Simulation summary

Ge2SeTe (Cm), -0.75% uniaxial strain along [010]; LDA; calculated smallest valence-to-conduction band gap at the same k-point: 0.594 eV